DFT results

r²SCAN+rVV10 gives a free-standing (01-12)-cut membrane of corundum-structured Al2O3 (R-3c) comprising 8 cationic layers (indexed on a 4.8 × 4.8 × 13.0 Å cell, with 1 H2O taken up on each face per 24 Å² cell) (remark: not checked against measurements) an expansion (+) or contraction (−) of the 1–2 cation layer spacing relative to bulk (numbering starts at the outermost layer, both faces averaged) of 0.6 %, an expansion (+) or contraction (−) of the 2–3 cation layer spacing relative to bulk (numbering starts at the outermost layer, both faces averaged) of 0.8 %, an expansion (+) or contraction (−) of the 3–4 cation layer spacing relative to bulk (numbering starts at the outermost layer, both faces averaged) of -0.2 % and an expansion (+) or contraction (−) of the 4–5 cation layer spacing relative to bulk (numbering starts at the outermost layer, both faces averaged) of 0.0 %.
ωB97M-V without VV10//ωB97X-D3(BJ) predicts that gaseous Te(NH2) (name: amidotellurium) has a dipole moment μ of 1.45 D.
r²SCAN+rVV10 predicts that a surface Ir atom (bonded to H and 9 Ir; 0.1 Å above the adsorbate-free surface's top heavy atom) beside reacted HCl (split into Cl (on Ir) and H (on Ir)) on uncovered (111) face of iridium (coverage 0.98 per nm²) (remark: other products may be lower) has an Ir–H bond length of 1.59 angstrom, a d_min(Ir–Ir) of 2.70 angstrom and a largest bond length d(Ir–Ir) of 2.74 angstrom.
r²SCAN gives the 12 In atoms in a-In–Ga–Zn–O with cation ratio In:Ga:Zn = 1:1:4 (defect-free, quenched sample 2) (remark: not checked against measurements; a learned potential made the glass) an rms deviation of per-atom initial-state In 1s shifts from their mean of 0.21 eV, a most negative In 1s core-level binding-energy shift from the average (initial-state approximation) of -0.38 eV and a maximum initial-state In 1s binding-energy shift relative to the mean over these atoms of 0.39 eV.
PW6B95-D3(BJ)//ωB97X-D3(BJ) predicts that the reactant complex (RC) for the ligand-exchange reaction SiF4 + AlCl3 → SiClF3 + AlCl2F in the gas phase (singlet) (remark: not checked against measurements) has a H(298 K) − ΣH(free reactants, 298 K) of -28.8 kJ/mol.
transition-state theory on rev-vdW-DF2//r²SCAN+rVV10 predicts that (ethylcyclopentadienyl)(pyrrolyl)ruthenium adsorbed on clean (110) facet of Mo (1.12 nm² cell, gas at 10 Pa) (remark: this method missed its lab check on desorption; the adsorbed molecule has a nearly broken bond) has a log10(θ) at adsorption-desorption equilibrium for the intact molecule, 250 °C, reactions ignored of 0.0.
r²SCAN gives an O vacancy with added N near the interface of amorphous Al2O3 on amorphous InGa3Zn2O8 (4.9 Å into the amorphous InGa3Zn2O8 from interface 1) (remark: one site in one model; a lower structure may be missing; includes a wider rearrangement of the stack; not checked against measurements) a passivation reaction energy referenced to N2 molecules, with the Fermi level at mid-gap of amorphous InGa3Zn2O8 (negative = exothermic) of 2.23 eV and an energy of reaction for passivation from NH3 with 3/2 H2 given off, Fermi energy at midgap of amorphous InGa3Zn2O8 (negative = exothermic) of 3.22 eV.
RPBE on r²SCAN geometries predicts that a single interstitial Ru atom in a-Ru50Zr50 (relaxed from the largest voids, mean over sites) (remark: the same calculation in r2SCAN missed its lab check; a learned potential made the glass; single hops understate the barrier to diffusion) has a migration barrier of the lowest-energy single hop, relative to its starting site of 1.07 eV.